Calculated properties

Within r2SCAN+U and HSE06, O2V (space group #15) is found to have a highest polar longitudinal frequency of 875 cm-1.
Within r2SCAN meta-GGA, Ga3Ge2O14SbSr3 (space group #150) (at 300 K) is found to have a frequency below which heat is carried (50%) of 53 cm-1 and a frequency below which heat is carried (90%) of 240 cm-1.
Within r2SCAN meta-GGA, CrLaS3 (space group #62) (at 300 K) is found to have a lattice thermal conductivity of 5.0 W/(m K), an isotopically pure lattice thermal conductivity of 5.1 W/(m K), a lattice thermal conductivity in 100 nm grains of 3.4 W/(m K), a lattice thermal diffusivity of 2.6 mm²/s, an isochoric heat capacity of 1.90 MJ/(m³ K) and a heat capacity weighted anharmonic linewidth percent of frequency of 0.96.
La2SiO5 (space group C2/c) (at 600 K) was studied in r2SCAN meta-GGA, where its lattice thermal conductivity (a) equals 1.1 W/(m K), its lattice thermal conductivity (b) equals 1.2 W/(m K) and its lattice thermal conductivity (c) equals 1.3 W/(m K).